{"compound": "orthorhombic CaIrZn", "space_group": "Imma", "method": "r2SCAN meta-GGA", "interband ε2 at 0.5 eV": 73, "interband ε2 at 0.75 eV": 46, "interband ε2 at 1 eV": 32, "interband ε2 at 1.25 eV": 26, "interband ε2 at 1.5 eV": 24, "interband ε2 at 2 eV": 16}
{"compound": "tetragonal YZr2Ni9", "space_group": "P4/mmm", "method": "r2SCAN meta-GGA", "interband ε2 at 0.5 eV": 3.2, "interband ε2 at 0.75 eV": 2.8, "interband ε2 at 1 eV": 9.8, "interband ε2 at 1.25 eV": 15, "interband ε2 at 1.5 eV": 42, "interband ε2 at 2 eV": 46}
{"compound": "rhombohedral AgAu4Zn2Al", "space_group": "R-3m", "method": "r2SCAN meta-GGA", "interband ε2 at 3 eV": 6.1, "interband ε2 at 5 eV": 3.6}
{"compound": "tetragonal Mg2AuSn", "space_group": "P4/mmm", "method": "r2SCAN meta-GGA", "interband ε2 at 3 eV": 6.9, "interband ε2 at 5 eV": 3.3}
{"compound": "Nb2FeIn", "space_group": "P4/mmm", "method": "r2SCAN meta-GGA", "interband ε2 at 0.5 eV": 61, "interband ε2 at 0.75 eV": 48, "interband ε2 at 1 eV": 42, "interband ε2 at 1.25 eV": 35, "interband ε2 at 1.5 eV": 31, "interband ε2 at 2 eV": 27}
{"compound": "tetragonal Ba2Te3", "space_group": "I41/amd", "method": "r2SCAN+rVV10", "interband ε2 at 0.5 eV": 19, "interband ε2 at 0.75 eV": 7.8, "interband ε2 at 1 eV": 3.3, "interband ε2 at 1.25 eV": 1.7, "interband ε2 at 1.5 eV": 1.0, "interband ε2 at 2 eV": 0.58}
{"compound": "orthorhombic Sr3Si5", "space_group": "Fdd2", "method": "r2SCAN meta-GGA", "interband ε2 at 3 eV": 11, "interband ε2 at 5 eV": 8.1}
{"compound": "Hf2ZrC2", "space_group": "R-3m", "method": "r2SCAN meta-GGA", "interband ε2 at 0.5 eV": 21, "interband ε2 at 0.75 eV": 35, "interband ε2 at 1 eV": 25, "interband ε2 at 1.25 eV": 15, "interband ε2 at 1.5 eV": 11, "interband ε2 at 2 eV": 15}
{"compound": "tetragonal MgZr9In2", "space_group": "P4/mmm", "method": "r2SCAN meta-GGA", "interband ε2 at 0.5 eV": 72, "interband ε2 at 0.75 eV": 68, "interband ε2 at 1 eV": 50, "interband ε2 at 1.25 eV": 40, "interband ε2 at 1.5 eV": 30, "interband ε2 at 2 eV": 19}
{"compound": "orthorhombic IrZn2", "space_group": "Pnma", "method": "r2SCAN meta-GGA", "interband ε2 at 0.5 eV": 46, "interband ε2 at 0.75 eV": 35, "interband ε2 at 1 eV": 22, "interband ε2 at 1.25 eV": 15, "interband ε2 at 1.5 eV": 14, "interband ε2 at 2 eV": 21}
{"compound": "hexagonal Cr4GaC2As", "space_group": "P-6m2", "method": "r2SCAN meta-GGA", "interband ε2 at 3 eV": 16, "interband ε2 at 5 eV": 12}
{"compound": "cubic HfCo4Ni", "space_group": "F-43m", "method": "r2SCAN meta-GGA", "interband ε2 at 3 eV": 15, "interband ε2 at 5 eV": 10}
{"compound": "hexagonal CaIr3Sn2", "space_group": "P6/mmm", "method": "r2SCAN meta-GGA", "interband ε2 at 3 eV": 8.1, "interband ε2 at 5 eV": 5.2}
{"compound": "rhombohedral Hf2CP", "space_group": "R-3m", "method": "r2SCAN meta-GGA", "interband ε2 at 3 eV": 12, "interband ε2 at 5 eV": 11}
{"compound": "tetragonal La2Pd3Ge4Si", "space_group": "P-4m2", "method": "r2SCAN meta-GGA", "interband ε2 at 0.5 eV": 65, "interband ε2 at 0.75 eV": 44, "interband ε2 at 1 eV": 32, "interband ε2 at 1.25 eV": 29, "interband ε2 at 1.5 eV": 23, "interband ε2 at 2 eV": 18}
{"compound": "rhombohedral HfMo2Be9", "space_group": "R-3m", "method": "r2SCAN meta-GGA", "interband ε2 at 0.5 eV": 62, "interband ε2 at 0.75 eV": 50, "interband ε2 at 1 eV": 40, "interband ε2 at 1.25 eV": 39, "interband ε2 at 1.5 eV": 40, "interband ε2 at 2 eV": 30}
{"compound": "tetragonal La2FeAuC", "space_group": "P4/mmm", "method": "r2SCAN meta-GGA", "interband ε2 at 0.5 eV": 50, "interband ε2 at 0.75 eV": 28, "interband ε2 at 1 eV": 29, "interband ε2 at 1.25 eV": 19, "interband ε2 at 1.5 eV": 20, "interband ε2 at 2 eV": 16}
{"compound": "hexagonal Mg3HfZr", "space_group": "P63mc", "method": "r2SCAN meta-GGA", "interband ε2 at 3 eV": 11, "interband ε2 at 5 eV": 5.0}
{"compound": "monoclinic NiThI", "space_group": "C2/m", "method": "r2SCAN+rVV10", "interband ε2 at 0.5 eV": 17, "interband ε2 at 0.75 eV": 17, "interband ε2 at 1 eV": 13, "interband ε2 at 1.25 eV": 7.9, "interband ε2 at 1.5 eV": 6.4, "interband ε2 at 2 eV": 6.9}
{"compound": "Mg2NiCu", "space_group": "P4/mmm", "method": "r2SCAN meta-GGA", "interband ε2 at 3 eV": 9.1, "interband ε2 at 5 eV": 4.2}
{"compound": "tetragonal Mg6ZnSn", "space_group": "P4/mmm", "method": "r2SCAN meta-GGA", "interband ε2 at 3 eV": 8.6, "interband ε2 at 5 eV": 1.4}
{"compound": "tetragonal YNiZnGe2", "space_group": "I-4m2", "method": "r2SCAN meta-GGA", "interband ε2 at 0.5 eV": 1.9, "interband ε2 at 0.75 eV": 25, "interband ε2 at 1 eV": 48, "interband ε2 at 1.25 eV": 29, "interband ε2 at 1.5 eV": 28, "interband ε2 at 2 eV": 15}
{"compound": "hexagonal BaNi5", "space_group": "P6/mmm", "method": "r2SCAN meta-GGA", "interband ε2 at 0.5 eV": 51, "interband ε2 at 0.75 eV": 33, "interband ε2 at 1 eV": 33, "interband ε2 at 1.25 eV": 35, "interband ε2 at 1.5 eV": 30, "interband ε2 at 2 eV": 18}
{"compound": "rhombohedral Y8PtTe4S3", "space_group": "R-3m", "method": "r2SCAN+rVV10", "interband ε2 at 0.5 eV": 35, "interband ε2 at 0.75 eV": 28, "interband ε2 at 1 eV": 18, "interband ε2 at 1.25 eV": 14, "interband ε2 at 1.5 eV": 11, "interband ε2 at 2 eV": 7.7}
{"compound": "CaRh3Ge2", "space_group": "P6/mmm", "method": "r2SCAN meta-GGA", "interband ε2 at 0.5 eV": 20, "interband ε2 at 0.75 eV": 14, "interband ε2 at 1 eV": 14, "interband ε2 at 1.25 eV": 25, "interband ε2 at 1.5 eV": 22, "interband ε2 at 2 eV": 19}
{"compound": "cubic PuOs2", "space_group": "Fd-3m", "method": "r2SCAN meta-GGA", "interband ε2 at 3 eV": 19, "interband ε2 at 5 eV": 11}
{"compound": "orthorhombic Hf5Ti5Si6", "space_group": "Amm2", "method": "r2SCAN meta-GGA", "interband ε2 at 3 eV": 13, "interband ε2 at 5 eV": 8.7}
{"compound": "orthorhombic LaCu2Sn", "space_group": "Pmmn", "method": "r2SCAN meta-GGA", "interband ε2 at 0.5 eV": 31, "interband ε2 at 0.75 eV": 34, "interband ε2 at 1 eV": 34, "interband ε2 at 1.25 eV": 31, "interband ε2 at 1.5 eV": 21, "interband ε2 at 2 eV": 14}
{"compound": "ZrNi2Pt", "space_group": "I-4m2", "method": "r2SCAN meta-GGA", "interband ε2 at 3 eV": 16, "interband ε2 at 5 eV": 10}
{"compound": "monoclinic Sn6As2Te3S", "space_group": "C2/m", "method": "r2SCAN+rVV10", "interband ε2 at 0.5 eV": 55, "interband ε2 at 0.75 eV": 15, "interband ε2 at 1 eV": 11, "interband ε2 at 1.25 eV": 25, "interband ε2 at 1.5 eV": 51, "interband ε2 at 2 eV": 46}
{"compound": "tetragonal AgGa3Al12", "space_group": "P4/mmm", "method": "r2SCAN meta-GGA", "interband ε2 at 3 eV": 4.9, "interband ε2 at 5 eV": 1.3}
{"compound": "monoclinic Ba3Mg2Zn4", "space_group": "C2/m", "method": "r2SCAN meta-GGA", "interband ε2 at 3 eV": 5.1, "interband ε2 at 5 eV": 3.4}